First-principles data

r²SCAN molecular dynamics predicts that one impact of a neutral 25 eV Ar atom on low-cristobalite SiO2(101) bearing 4.9 OCH3/nm² (incident along the normal, aimed at a point 0.1 Å from the highest Si atom, on a line that passes 1.24 Å from H 1.9 Å above the top and 1.33 Å from C 0.8 Å above the top, slab at 0 K, depths below the host's highest atom, negative above it) (remark: the total energy wasn't well conserved; one trajectory, not a mean) has a projectile KE after 42.2 fs of 9.50 eV, a projectile KE after 72.1 fs of 7.40 eV, a projectile KE after 111.7 fs of 2.23 eV, a projectile KE after 189.6 fs of 1.96 eV and a projectile KE after 250 fs of 1.94 eV.
r²SCAN molecular dynamics predicts that one impact of a neutral 25 eV Kr atom on (2×1)-O phase on Mo(110), with half a monolayer of O in threefold hollow sites (incident along the normal, aimed at a point 0.1 Å from the highest Mo atom, on a line that passes 1.77 Å from O 1.1 Å above the top and 1.78 Å from O 1.1 Å above the top, slab at 0 K, depths below the host's highest atom, negative above it) (remark: one trajectory, not a mean) has a projectile KE after 1.3 fs of 25.04 eV, a projectile KE after 9.8 fs of 24.97 eV, a projectile KE after 18.4 fs of 24.31 eV, a projectile KE after 27.3 fs of 21.59 eV, a projectile KE after 37.4 fs of 10.30 eV and a projectile KE after 40 fs of 6.10 eV.
r²SCAN molecular dynamics predicts that one impact of a neutral 25 eV H atom on rearranged form of amorphous Si3N4 with NH2 and NH (incident along the normal, on a line that passes 1.12 Å from N 4.2 Å below the top and 0.41 Å from Si 5.2 Å below the top, slab at 0 K, depths below the host's highest atom, negative above it) (remark: one trajectory, not a mean; a learned potential made the glass) has a projectile KE after 0.1 fs of 25.02 eV, a projectile KE after 1 fs of 25.03 eV, a projectile KE after 2 fs of 25.03 eV, a projectile KE after 2.9 fs of 25.03 eV, a projectile KE after 3.8 fs of 25.04 eV and a projectile KE after 4.7 fs of 25.05 eV.
r²SCAN molecular dynamics gives one impact of a neutral 50 eV Ar atom on Si(111), with one H on each top Si atom, after 5.2 exchanges per nm² of H for Cl (incident along the normal, on a line that passes 1.16 Å from Cl 2.0 Å above the top and 1.16 Å from Si 0.1 Å below the top, slab at 0 K, depths below the host's highest atom, negative above it) (remark: one trajectory, not a mean) a projectile KE after 23.3 fs of 30.41 eV, a projectile KE after 28.7 fs of 30.95 eV, a projectile KE after 77.5 fs of 3.12 eV, a projectile KE after 195.4 fs of 2.68 eV, a projectile KE after 332.3 fs of 2.36 eV and a projectile KE after 443.6 fs of 2.33 eV.